Task: estimate the diffusion Monte Carlo on cohesion (with LDA's fixed nodes) result for Ca₂BN₂F [Pnma, orthorhombic].
Answer: E_coh (DMC) 5.45 eV atom⁻¹

Task: estimate the diffusion Monte Carlo on cohesion (with LDA's fixed nodes) result for BeCaO₂ [P3₁21, trigonal].
Answer: E_coh (DMC) 5.76 eV atom⁻¹

Q: What does diffusion Monte Carlo on cohesion (with LDA's fixed nodes) give for tricalcium magnesium disilicate [P2₁/c, monoclinic]?
A: The E_coh (DMC) is 6.085 eV atom⁻¹.

Task: estimate the diffusion Monte Carlo on cohesion (with LDA's fixed nodes) result for Sr₄NaB₃N₆ [Im3̄m, cubic].
Answer: E_coh (DMC) 5.18 eV atom⁻¹

Task: estimate the diffusion Monte Carlo on cohesion (with LDA's fixed nodes) result for Na₃BrCl₂ [P3̄m1, trigonal].
Answer: E_coh (DMC) 3.26 eV atom⁻¹

Task: estimate the diffusion Monte Carlo on cohesion (with LDA's fixed nodes) result for BeCdSi₂N₄ [I4̄, tetragonal].
Answer: E_coh (DMC) 5.05 eV atom⁻¹

Task: estimate the diffusion Monte Carlo on cohesion (with LDA's fixed nodes) result for Ca₂P₂S₆ [P2₁/c, monoclinic].
Answer: E_coh (DMC) 4.04 eV atom⁻¹

Task: estimate the diffusion Monte Carlo on cohesion (with LDA's fixed nodes) result for Ca₅SeS₄ [I4/mmm, tetragonal].
Answer: E_coh (DMC) 4.76 eV atom⁻¹

Q: What does diffusion Monte Carlo on cohesion (with LDA's fixed nodes) give for Ca4Al2Si2O11 [C2]?
A: The E_coh (DMC) is 6.19 eV atom⁻¹.

Task: estimate the diffusion Monte Carlo on cohesion (with LDA's fixed nodes) result for O3-ScNaO₂.
Answer: E_coh (DMC) 5.80 eV atom⁻¹

Q: What does diffusion Monte Carlo on cohesion (with LDA's fixed nodes) give for As₂TeSe₂ [C2/m, monoclinic]?
A: The E_coh (DMC) is 2.673 eV atom⁻¹.

Task: estimate the diffusion Monte Carlo on cohesion (with LDA's fixed nodes) result for Al4SiO8 [C2/m].
Answer: E_coh (DMC) 6.42 eV atom⁻¹

Q: What does diffusion Monte Carlo on cohesion (with LDA's fixed nodes) give for strontium aluminate [P2₁, monoclinic]?
A: The E_coh (DMC) is 6.17 eV atom⁻¹.

Q: What does diffusion Monte Carlo on cohesion (with LDA's fixed nodes) give for ZrK₂Si₃O₉ [P6₃/m, hexagonal]?
A: The E_coh (DMC) is 6.24 eV atom⁻¹.

Q: What does diffusion Monte Carlo on cohesion (with LDA's fixed nodes) give for Ba₂SrAs₂O₈ [R3̄m, rhombohedral]?
A: The E_coh (DMC) is 5.14 eV atom⁻¹.

Q: What does diffusion Monte Carlo on cohesion (with LDA's fixed nodes) give for Te₄O₉ [R3̄, rhombohedral]?
A: The E_coh (DMC) is 3.47 eV atom⁻¹.

Q: What does diffusion Monte Carlo on cohesion (with LDA's fixed nodes) give for Al₄SiC₄ [P6₃mc, hexagonal]?
A: The E_coh (DMC) is 5.64 eV atom⁻¹.

Task: estimate the diffusion Monte Carlo on cohesion (with LDA's fixed nodes) result for AlSI [Pca2₁, orthorhombic].
Answer: E_coh (DMC) 3.70 eV atom⁻¹

Task: estimate the diffusion Monte Carlo on cohesion (with LDA's fixed nodes) result for ScLi₃Cl₆ [C2, monoclinic].
Answer: E_coh (DMC) 3.891 eV atom⁻¹

Task: estimate the diffusion Monte Carlo on cohesion (with LDA's fixed nodes) result for Al₂SrSiO₃N₂ [P2₁2₁2₁, orthorhombic].
Answer: E_coh (DMC) 6.077 eV atom⁻¹

Task: estimate the diffusion Monte Carlo on cohesion (with LDA's fixed nodes) result for AlMgCaNaSi₄O₁₂ [C2, monoclinic].
Answer: E_coh (DMC) 6.173 eV atom⁻¹

Q: What does diffusion Monte Carlo on cohesion (with LDA's fixed nodes) give for SrCaMgP2 [Cmc21]?
A: The E_coh (DMC) is 3.567 eV atom⁻¹.

Task: estimate the diffusion Monte Carlo on cohesion (with LDA's fixed nodes) result for Ba₂H₃Br [P3̄m1, trigonal].
Answer: E_coh (DMC) 3.32 eV atom⁻¹

Q: What does diffusion Monte Carlo on cohesion (with LDA's fixed nodes) give for Rb₅Cs₂O₂Br₃ [I4/mmm, tetragonal]?
A: The E_coh (DMC) is 2.87 eV atom⁻¹.